Simulation summary

CeCaLi₂F₈ [I4̄]; r2SCAN; nearest neighbours (Li–F) 1.89 Å; nearest neighbours (Ce–F) 2.25 Å; nearest neighbours (Ca–F) 2.32 Å